First-principles data

r2SCAN ΔSCF on r2SCAN+rVV10 geometries gives a C atom (in a molecule with no bond to the surface; bonded to 3 H and Si; one of 3 alike) of intact adsorbed SiMe3Cl on non-crystalline SiO$_2$ carrying 4.1 OH per nm² of surface (surface coverage 0.69 nm⁻²) (remark: its lab check passed, but had no case like this; one small patch, and a learned potential made the glass; the surface is metastable, as it has a lower form) a core-level C 1s binding energy (from the vacuum level of the adsorbate-free surface, calibrated to one measured line) of 289.49 eV.
PBEsol ΔSCF on r2SCAN+rVV10 geometries gives a C atom (bonded to 3 H and C; one of 2 alike) of intact adsorbed SiMe3(NEt2) on clean Ru(0001) surface (surface coverage 0.99 nm⁻²) (remark: its lab check passed, but had no case like this; the hole is probably overscreened in this small cell; a charge-transfer final state, so the main line may lie higher) a core-level C 1s binding energy (from the Fermi level, calibrated to one measured line) of 285.28 eV.
r2SCAN ΔSCF on r2SCAN+rVV10 geometries gives a C atom (in C2H3O2; bonded to 3 H and C) of reacted acetic acid (split into C2H3O2 (on Hf) and H (on O)) on hydroxylated monoclinic HfO$_2$ ($\bar{1}$11) facet with 2.3 terminal OH and 2.3 μ-OH groups per nm² (surface coverage 0.76 nm⁻²) (remark: its lab check passed, but had no case like this; other products may be lower) a core-level C 1s binding energy (from the vacuum level of the adsorbate-free surface, calibrated to one measured line) of 290.72 eV.